Simulation summary

NaHf2N3 in Fddd, (010) surface by r2SCAN meta-GGA => γ_surf 1.16 J/m2
MgHf4MoN6 in C2/m, monoclinic, (10-1) face by r2SCAN meta-GGA => E_vac − E_F 2.16 eV
SrO in P63/mmc, hexagonal by HSE06 hybrid DFT => calculated bandgap 4.87 eV [experiment: SrO (Fm-3m): band gap = 5.8 eV]
Ag6BiO8(CO3) in Cc, monoclinic by r2SCAN+rVV10 => ρ_calc 7.05 g/cc, formation energy ΔE_cp relative to the most competing phases 27 meV atom⁻¹, cohesion energy 3.72 eV per atom, DOS at the Fermi level 0.48 per eV per atom
Li7Hf14N18 in C2/m, (001) surface, slab: large by r2SCAN meta-GGA => E_ads of CO (r2SCAN) -0.39 eV
RaScO3 in Pm-3m, cubic by r2SCAN meta-GGA => largest atomic magnetic moment 0.34 μB, saturation magnetic polarisation J_s 0.15 T, spin polarization ratio at the Fermi energy (absolute value) 100 %, energy by which FM order is favored over the best competing order 26 meV per magnetic atom
Mg15BeO16 in P42/mmc, tetragonal, (001) face by r2SCAN meta-GGA => γ_surf 0.05 J/m2
BeAl2SiAs4 in I-42m, tetragonal by r2SCAN meta-GGA => E_f -0.43 eV per atom
Mg3Cd4S7 in P63 by r2SCAN meta-GGA => ρ_calc 3.68 g/cc, formation energy ΔE_cp relative to the most competing phases 9 meV atom⁻¹, cohesion energy 3.31 eV per atom
Y2NiB10 in Pbam, orthorhombic by r2SCAN meta-GGA => atomic volume 9.8 Å^3/atom
Ho2ScHfRe6Os2 in P3m1, (0001) surface by r2SCAN meta-GGA => γ_surf 2.39 J/m2
Ac2AsSe in Fd-3m, cubic by r2SCAN meta-GGA => atomic volume 32.5 Å^3/atom
Fe8TiO14 in R3, rhombohedral by r2SCAN+U => Young's modulus E 228 GPa
Ag2ZnBe3Al2Te8 in P1, triclinic by HSE06 hybrid DFT => p-type Fermi surface complexity factor calculated with the HSE06 hybrid functional 0.9, HSE06 hole effective mass along the lightest direction 0.35 m₀, HSE06 hole effective mass along the heaviest direction 1.06 m₀, minimum same-k energy spacing between the topmost valence band and the next near the valence band maximum in HSE06 0.08 eV, assured HSE06 complexity factor for holes 0.9, assured hole density-of-states effective mass (HSE06) 0.47 m₀
Sr12GdBi10Cu12ScS36 in Pm by r2SCAN meta-GGA => modulus of rigidity 28 GPa, Young's modulus E 72 GPa
Li2PbHgTe4 in I-42m by r2SCANh => calculated bandgap 0.67 eV